Simulation summary

Interstitial K in Mg3CdTe4 [P-43m] (an ordered alloy) was studied in DD-RSH-CAM (remark: the guest may have taken a host atom's site; this charge state isn't settled), where its distance between K and its nearest neighbor Te in the -1 charge state equals 3.16 Å.